Relaxed structures from a DFT study of N on O's site next to interstitial Cu in Al2O3 (R-3c)

They can include metastable forms, forms that only their symmetry keeps from distorting, and reference structures, such as a clean host or a free molecule. Many lattices were held, and may come from another functional. Learned potentials proposed many of the starting structures, and made any amorphous part.

A supercell with the defect (32 Al, 1 Cu, 1 N and 47 O atoms, charge +1, net moment 1 μB), relaxed in r2SCAN:
81
Lattice="4.7596 8.2438 0 9.5191 0 0 4.7596 -2.7479 -8.6642" pbc="T T T"
Al 14.276 -0.009 -8.438
Al 11.89 4.132 -8.439
Al 16.675 4.126 -8.447
Al 9.52 -0.011 -8.279
O 12.799 2.71 -7.674
O 15.006 4.03 -7.682
O 5.679 -1.368 -7.581
O 7.856 -0.117 -7.552
O 12.631 -0.117 -7.58
O 10.243 1.493 -7.55
O 15.023 1.495 -7.638
O 8.063 2.755 -7.58
O 10.256 4.008 -7.576
O 12.623 5.603 -7.576
O 17.389 5.604 -7.589
O 10.45 -1.39 -7.545
Al 7.141 1.379 -6.751
Al 11.892 1.364 -6.743
Al 9.521 5.496 -6.749
Al 14.283 5.468 -6.712
Al 14.252 2.785 -6.558
Al 7.14 -1.372 -6.252
Al 11.901 -1.381 -6.254
Al 9.526 2.747 -6.249
O 13.369 1.326 -5.473
O 6.458 2.671 -5.465
O 4.026 -1.505 -5.422
O 8.788 -1.472 -5.414
O 6.404 0.134 -5.409
O 11.172 0.107 -5.41
O 8.602 1.37 -5.414
O 11.171 2.612 -5.397
O 8.819 4.235 -5.417
N 13.559 4.174 -5.412
O 10.961 5.523 -5.412
O 15.769 5.502 -5.399
Al 4.753 -0.055 -4.601
Al 9.522 -0.01 -4.571
Al 11.865 4.148 -4.606
Al 7.2 4.162 -4.584
Cu 14.281 2.779 -4.347
Al 11.848 1.347 -4.082
Al 7.198 1.359 -4.101
Al 9.529 5.499 -4.094
Al 14.251 5.518 -4.103
O 3.313 0.012 -3.261
O 8.063 -0.006 -3.251
O 7.856 2.868 -3.259
O 10.444 4.118 -3.259
O 7.878 5.386 -3.25
O 10.245 7.008 -3.259
O 15.003 6.989 -3.253
O 5.5 1.329 -3.242
O 10.227 1.256 -3.245
O 12.613 2.803 -3.16
O 5.671 4.156 -3.16
O 12.617 5.379 -3.227
Al 9.516 2.744 -2.413
Al 7.128 6.873 -2.42
Al 11.903 6.875 -2.415
Al 4.75 2.765 -2.107
Al 4.749 -0.007 -1.922
Al 9.516 0 -1.92
Al 7.146 4.13 -1.915
Al 11.887 4.131 -1.927
O 1.653 -0.107 -1.089
O 6.412 -0.092 -1.111
O 8.785 1.488 -1.088
O 10.976 2.747 -1.082
O 8.797 3.998 -1.117
O 6.401 5.613 -1.088
O 11.172 5.62 -1.119
O 8.582 6.873 -1.121
O 13.357 6.873 -1.081
O 4.048 1.463 -1.017
O 6.227 2.768 -1.014
O 4 4.011 -1.008
Al 9.519 5.5 -0.376
Al 2.365 1.37 -0.225
Al 7.148 1.364 -0.225
Al 4.762 5.51 -0.225

A supercell with the defect (32 Al, 1 Cu, 1 N and 47 O atoms, charge +1, net moment 1 μB), relaxed in HSE06:
81
Lattice="4.7596 8.2438 0 9.5191 0 0 4.7596 -2.7479 -8.6642" pbc="T T T"
Al 14.275 -0.009 -8.437
Al 11.889 4.132 -8.438
Al 16.675 4.126 -8.446
Al 9.52 -0.012 -8.269
O 12.798 2.709 -7.676
O 15.005 4.031 -7.686
O 5.678 -1.367 -7.582
O 7.854 -0.117 -7.55
O 12.632 -0.117 -7.578
O 15.023 1.496 -7.639
O 8.062 2.756 -7.579
O 10.255 4.007 -7.577
O 12.62 5.605 -7.578
O 17.388 5.604 -7.589
O 10.45 -1.391 -7.542
O 10.243 1.493 -7.548
Al 7.14 1.38 -6.75
Al 9.52 5.496 -6.752
Al 11.894 1.364 -6.742
Al 14.278 5.466 -6.711
Al 14.251 2.789 -6.564
Al 7.14 -1.371 -6.251
Al 11.9 -1.382 -6.252
Al 9.526 2.747 -6.248
O 13.372 1.331 -5.47
O 6.453 2.67 -5.463
O 4.026 -1.505 -5.423
O 8.788 -1.472 -5.414
O 6.404 0.135 -5.408
O 11.173 0.108 -5.409
O 8.602 1.371 -5.412
O 11.173 2.612 -5.398
O 8.82 4.235 -5.418
N 13.565 4.171 -5.411
O 10.959 5.525 -5.414
O 15.77 5.501 -5.398
Al 4.752 -0.056 -4.604
Al 9.522 -0.011 -4.572
Al 7.201 4.161 -4.586
Al 11.869 4.15 -4.615
Cu 14.281 2.779 -4.346
Al 11.848 1.347 -4.079
Al 7.199 1.359 -4.099
Al 9.53 5.499 -4.094
Al 14.251 5.515 -4.103
O 3.314 0.012 -3.261
O 8.063 -0.005 -3.25
O 7.856 2.868 -3.259
O 10.447 4.116 -3.262
O 7.878 5.385 -3.251
O 10.245 7.01 -3.26
O 15.002 6.988 -3.253
O 5.497 1.338 -3.244
O 10.227 1.256 -3.245
O 12.621 2.802 -3.159
O 5.67 4.149 -3.157
O 12.617 5.379 -3.229
Al 9.516 2.744 -2.415
Al 7.127 6.872 -2.422
Al 11.903 6.874 -2.417
Al 4.751 2.765 -2.096
Al 4.749 -0.007 -1.921
Al 9.516 0 -1.919
Al 7.145 4.129 -1.914
Al 11.887 4.13 -1.93
O 1.652 -0.108 -1.09
O 6.412 -0.092 -1.112
O 8.785 1.489 -1.087
O 10.976 2.747 -1.084
O 8.797 3.998 -1.119
O 6.401 5.613 -1.088
O 11.172 5.62 -1.122
O 8.58 6.873 -1.122
O 13.356 6.872 -1.08
O 4.048 1.462 -1.014
O 6.228 2.768 -1.009
O 3.998 4.011 -1.005
Al 9.519 5.5 -0.382
Al 2.364 1.37 -0.226
Al 7.149 1.363 -0.225
Al 4.761 5.51 -0.226

A supercell with the defect (32 Al, 1 Cu, 1 N and 47 O atoms, charge +1, net moment 1 μB), relaxed in PBEsol:
81
Lattice="4.7596 8.2438 0 9.5191 0 0 4.7596 -2.7479 -8.6642" pbc="T T T"
Al 14.276 -0.01 -8.436
Al 11.89 4.132 -8.436
Al 16.675 4.126 -8.445
Al 9.521 -0.011 -8.279
O 12.799 2.706 -7.679
O 15.003 4.031 -7.685
O 5.68 -1.369 -7.58
O 7.854 -0.121 -7.553
O 12.632 -0.118 -7.579
O 10.242 1.496 -7.552
O 15.026 1.494 -7.643
O 8.064 2.757 -7.579
O 10.255 4.007 -7.575
O 12.623 5.602 -7.572
O 17.388 5.604 -7.587
O 10.453 -1.391 -7.547
Al 7.143 1.377 -6.755
Al 11.891 1.365 -6.747
Al 9.521 5.495 -6.75
Al 14.286 5.469 -6.715
Al 14.255 2.78 -6.554
Al 11.903 -1.38 -6.252
Al 7.14 -1.374 -6.249
Al 9.525 2.749 -6.247
O 13.369 1.325 -5.478
O 6.458 2.672 -5.472
O 4.028 -1.506 -5.42
O 8.789 -1.474 -5.416
O 6.405 0.136 -5.41
O 11.173 0.108 -5.412
O 8.6 1.37 -5.416
O 11.173 2.611 -5.398
O 8.819 4.236 -5.415
N 13.558 4.174 -5.412
O 10.96 5.522 -5.41
O 15.765 5.503 -5.398
Al 4.754 -0.051 -4.601
Al 9.522 -0.009 -4.574
Al 11.865 4.144 -4.602
Al 7.194 4.161 -4.584
Cu 14.281 2.782 -4.345
Al 11.851 1.348 -4.083
Al 7.194 1.361 -4.1
Al 9.528 5.5 -4.09
Al 14.25 5.519 -4.101
O 3.316 0.014 -3.261
O 8.064 -0.005 -3.252
O 7.852 2.87 -3.259
O 10.444 4.117 -3.257
O 10.245 7.009 -3.257
O 15.002 6.992 -3.254
O 5.501 1.325 -3.241
O 10.226 1.256 -3.247
O 12.608 2.804 -3.157
O 5.671 4.162 -3.158
O 7.877 5.386 -3.248
O 12.617 5.376 -3.227
Al 9.515 2.743 -2.417
Al 7.127 6.874 -2.423
Al 11.903 6.875 -2.417
Al 4.75 2.766 -2.111
Al 4.75 -0.008 -1.92
Al 9.517 0 -1.919
Al 7.148 4.131 -1.911
Al 11.885 4.132 -1.922
O 1.654 -0.107 -1.089
O 6.414 -0.093 -1.112
O 8.785 1.489 -1.089
O 10.975 2.745 -1.083
O 8.799 3.995 -1.117
O 6.401 5.615 -1.089
O 11.174 5.623 -1.118
O 8.579 6.874 -1.12
O 13.357 6.872 -1.082
O 4.05 1.462 -1.014
O 6.228 2.771 -1.012
O 3.997 4.01 -1.004
Al 9.519 5.5 -0.377
Al 2.366 1.371 -0.227
Al 7.148 1.364 -0.227
Al 4.762 5.51 -0.227

A supercell with the defect (32 Al, 1 Cu, 1 N and 47 O atoms, charge +1, net moment 1 μB), relaxed in RPBE:
81
Lattice="4.7596 8.2438 0 9.5191 0 0 4.7596 -2.7479 -8.6642" pbc="T T T"
Al 14.275 -0.01 -8.436
Al 11.89 4.133 -8.436
Al 16.676 4.126 -8.445
Al 9.521 -0.011 -8.276
O 12.794 2.707 -7.678
O 15.005 4.036 -7.686
O 5.675 -1.369 -7.579
O 7.855 -0.117 -7.553
O 12.633 -0.116 -7.58
O 10.244 1.493 -7.552
O 15.028 1.492 -7.643
O 8.061 2.757 -7.58
O 10.258 4.011 -7.574
O 12.624 5.599 -7.573
O 17.39 5.6 -7.587
O 10.449 -1.392 -7.547
Al 7.143 1.378 -6.756
Al 11.891 1.364 -6.748
Al 9.521 5.495 -6.75
Al 14.284 5.469 -6.716
Al 14.254 2.783 -6.557
Al 11.902 -1.381 -6.252
Al 7.139 -1.373 -6.249
Al 9.526 2.749 -6.247
O 13.372 1.318 -5.484
O 6.462 2.678 -5.478
O 4.025 -1.503 -5.42
O 8.786 -1.469 -5.416
O 6.403 0.134 -5.41
O 11.17 0.104 -5.412
O 8.605 1.37 -5.416
O 11.172 2.614 -5.398
O 8.818 4.233 -5.415
N 13.551 4.178 -5.42
O 10.964 5.523 -5.41
O 15.768 5.502 -5.398
Al 4.754 -0.053 -4.601
Al 9.522 -0.009 -4.574
Al 11.865 4.145 -4.603
Al 7.196 4.162 -4.583
Cu 14.28 2.782 -4.345
Al 11.85 1.347 -4.083
Al 7.196 1.36 -4.1
Al 9.529 5.499 -4.09
Al 14.25 5.519 -4.104
O 3.313 0.014 -3.261
O 8.061 -0.007 -3.252
O 7.853 2.867 -3.259
O 10.439 4.117 -3.258
O 10.248 7.004 -3.257
O 15.005 6.988 -3.254
O 5.509 1.321 -3.23
O 10.227 1.259 -3.247
O 12.603 2.797 -3.151
O 5.668 4.169 -3.151
O 7.88 5.39 -3.248
O 12.619 5.378 -3.228
Al 9.514 2.743 -2.417
Al 7.128 6.875 -2.423
Al 11.904 6.874 -2.418
Al 4.75 2.765 -2.107
Al 4.752 -0.008 -1.919
Al 9.517 0 -1.919
Al 7.148 4.132 -1.91
Al 11.885 4.131 -1.922
O 1.652 -0.103 -1.09
O 6.413 -0.091 -1.111
O 8.783 1.485 -1.089
O 10.978 2.745 -1.082
O 8.796 3.998 -1.116
O 6.4 5.613 -1.088
O 11.173 5.619 -1.118
O 8.583 6.875 -1.12
O 13.362 6.872 -1.082
O 4.048 1.458 -1.013
O 6.232 2.771 -1.011
O 3.994 4.013 -1.004
Al 9.519 5.5 -0.379
Al 2.365 1.371 -0.227
Al 7.149 1.363 -0.227
Al 4.763 5.51 -0.227
